Calculated properties

Crystal  Case  Theory  Result
intermediate in the aqueous oxidation of the Ge-Si bond of Ge(OSiH3)2(SiH3)-SiH3 (a cluster model of SiGe under its native oxide) by H2O2  3 further explicit waters, etchant at 1 mol/L, multistep oxidation; at this point: with the bond broken and nothing in its place  ωB97M-V/SMD//B3LYP-D4  intrinsic atomic orbital charge on the central Ge 0.40 e; intrinsic atomic orbital charge on the leaving Si 1.01 e
the fourth transition state in the aqueous cleavage of the Ge-Sn bond of GeF3-SnH3 (a cluster model of GeSn) by HF  3 further explicit waters, etchant at 1 mol/L, associative path; at this point: H transfer  ωB97M-V/SMD//B3LYP-D4  intrinsic atomic orbital charge on the central Ge 1.95 e; intrinsic atomic orbital charge on the leaving Sn -0.07 e
Ge(SiH<sub>3</sub>)<sub>3</sub>-SiH<sub>3</sub> cluster model of SiGe at the second transition state of germanium–silicon bond scission by OH⁻ in aqueous medium  3 further explicit waters, etchant at 1 mol/L, direct path with no adduct; at this point: H transfer  ωB97M-V/SMD//B3LYP-D4  intrinsic atomic orbital charge on the central Ge 0.30 e; intrinsic atomic orbital charge on the leaving Si 0.03 e
third intermediate in the aqueous cleavage of the Ge-Si bond of GeH2(OH)-SiH3 (a cluster model of SiGe) by F⁻  3 further explicit waters, etchant at 1 mol/L, associative path; at this point: with the bond broken and a new group on the center  ωB97M-V/SMD//B3LYP-D4  intrinsic atomic orbital charge on the central Ge 1.20 e; intrinsic atomic orbital charge on the leaving Si -0.29 e; Ge-F Wiberg bond order (new bond) 0.51
intermediate in the aqueous cleavage of the Ge-Ge bond of GeH2(GeH3)-GeH3 (a cluster model of germanium) by water (helped by F⁻)  3 further explicit waters, etchant at 1 mol/L, direct path with no adduct; at this point: with the bond broken and a new group on the center  ωB97M-V/SMD//B3LYP-D4  intrinsic atomic orbital charge on the central Ge 0.69 e; intrinsic atomic orbital charge on the leaving Ge -0.40 e; Ge-O Wiberg bond order (new bond) 0.72
second transition state in the aqueous cleavage of the Ge-Ge bond of GeH2(OH)-GeH3 (a cluster model of germanium) by HF2⁻  3 further explicit waters, etchant at 1 mol/L, direct path with no adduct; at this point: H transfer  ωB97M-V/SMD//B3LYP-D4  intrinsic atomic orbital charge on the central Ge 1.22 e; intrinsic atomic orbital charge on the leaving Ge -0.18 e
intermediate in the aqueous cleavage of the Ge-Si bond of Ge(OSiH3)2(SiH3)-SiH3 (a cluster model of SiGe under its native oxide) by water  3 further explicit waters, in pure water, direct path with no adduct; at this point: with the bond broken and a new group on the center  ωB97M-V/SMD//B3LYP-D4  intrinsic atomic orbital charge on the central Ge 1.30 e; intrinsic atomic orbital charge on the leaving Si -0.21 e
third intermediate in the aqueous oxidation of the Ge-Sn bond of GeF3-SnH3 (a cluster model of GeSn) by peracetic acid  3 further explicit waters, etchant at 1 mol/L, multistep oxidation; at this point: with the bond broken and nothing in its place  ωB97M-V/SMD//B3LYP-D4  intrinsic atomic orbital charge on the central Ge 1.00 e; intrinsic atomic orbital charge on the leaving Sn 1.02 e
fourth transition state in the aqueous cleavage of the Ge-Ge bond of GeH2(OH)-GeH3 (a cluster model of germanium) by F⁻  3 further explicit waters, etchant at 1 mol/L, associative path; at this point: H transfer  ωB97M-V/SMD//B3LYP-D4  intrinsic atomic orbital charge on the central Ge 1.19 e; intrinsic atomic orbital charge on the leaving Ge -0.10 e
intermediate in the aqueous oxidation of the Ge-Sn bond of Ge(OH)3-SnH3 (a cluster model of GeSn) by peracetic acid  3 further explicit waters, etchant at 1 mol/L, multistep oxidation; at this point: with the bond broken and nothing in its place  ωB97M-V/SMD//B3LYP-D4  intrinsic atomic orbital charge on the central Ge 0.84 e; intrinsic atomic orbital charge on the leaving Sn 1.08 e
second transition state in the aqueous oxidation of the Ge-Si bond of GeH(GeH3)(SiH3)-SiH3 (a cluster model of SiGe) by H2O2  3 further explicit waters, etchant at 1 mol/L, multistep oxidation; at this point: Ge-O forms and O-O breaks  ωB97M-V/SMD//B3LYP-D4  intrinsic atomic orbital charge on the central Ge -0.43 e; intrinsic atomic orbital charge on the leaving Si 1.02 e; Ge-O Wiberg bond order (forming bond) 0.11
third intermediate in the aqueous cleavage of the Ge-Ge bond of GeHF2-GeH3 (a cluster model of germanium) by F⁻  3 further explicit waters, etchant at 1 mol/L, associative path; at this point: with the bond broken and a new group on the center  ωB97M-V/SMD//B3LYP-D4  intrinsic atomic orbital charge on the central Ge 1.62 e; intrinsic atomic orbital charge on the leaving Ge -0.36 e; Ge-O Wiberg bond order (new bond) 0.43
the second intermediate in the aqueous cleavage of the Ge-Ge bond of GeH2(GeH3)-GeH3 (a cluster model of germanium) by HF2⁻ with NH4⁺  3 further explicit waters, etchant at 1 mol/L, its parts already together, direct path with no adduct; at this point: with the bond broken and a new group on the center  ωB97M-V/SMD//B3LYP-D4  intrinsic atomic orbital charge on the central Ge 0.72 e; intrinsic atomic orbital charge on the leaving Ge -0.32 e
third transition state in the aqueous cleavage of the Ge-Ge bond of GeH(GeH3)F-GeH3 (a cluster model of germanium) by OH⁻  3 further explicit waters, etchant at 1 mol/L, associative path; at this point: H transfer  ωB97M-V/SMD//B3LYP-D4  intrinsic atomic orbital charge on the central Ge 1.07 e; intrinsic atomic orbital charge on the leaving Ge -0.07 e
second intermediate in the aqueous cleavage of the Ge-Ge bond of Ge(SiH3)2(OH)-GeH3 (a cluster model of SiGe) by water  3 further explicit waters, in pure water, associative path; at this point: with the bond broken and a new group on the center  ωB97M-V/SMD//B3LYP-D4  intrinsic atomic orbital charge on the central Ge 0.81 e; intrinsic atomic orbital charge on the leaving Ge -0.36 e
third transition state in the aqueous oxidation of the Ge-Si bond of Ge(SiH3)(OH)2-SiH3 (a cluster model of SiGe) by HO2⁻  1 further explicit water, etchant at 1 mol/L, multistep oxidation; at this point: Ge-O forms and O-O breaks  ωB97M-V/SMD//B3LYP-D4  intrinsic atomic orbital charge on the central Ge 0.40 e; intrinsic atomic orbital charge on the leaving Si 1.02 e; Ge-O Wiberg bond order (forming bond) 0.12